At the r2SCAN+rVV10 level, La7C2Bi3 (Cmmm) shows an average QTAIM charge of La of 1.27 e, an average QTAIM charge of C of -1.95 e and an average QTAIM charge of Bi of -1.67 e. According to r2SCAN+rVV10, C10H13N3O6 (P1) has an E_hull of 173 meV per atom, a cohesive energy (E_coh) of 4.82 eV/atom and a D_calc of 1.65 g cm⁻³. According to r2SCAN+rVV10, Sr2InGeSe5 (Cmc21) has an average QTAIM charge of Sr of 1.53 e, an average QTAIM charge of In of 1.16 e, an average QTAIM charge of Ge of 0.84 e and an average QTAIM charge of Se of -1.01 e. At the r2SCAN+rVV10 level, (H3O)2SnCl6·8H2O (P21/c) shows an energy offset between the first and second valence bands of 0.00 eV.